r²SCAN+rVV10 predicts that Ag(111) deposited on Li2O(111) (remark: this method failed a lab check: work of separation) has a W_sep of 0.542 J/m2.
r²SCAN+rVV10 predicts that TaN(10-10) (P-6m2) deposited on VB(010) has a W_sep of 5.42 J/m2, a shortest interfacial contact distance of 1.89 Å and a contact potential difference Φ(TaN) − Φ(VB) of 1.45 eV.